## TaBiPb₂O₆ (space group Amm2), +3.38% shear strain between [001] and [100]
hybrid DFT (HSE06) results
theoretical VBM–CBM gap: 2.61 eV

## SnSi₇ (space group R3), at 1.5 GPa
DFT-PBEsol results
mean atomic volume: 18.8 Å3/atom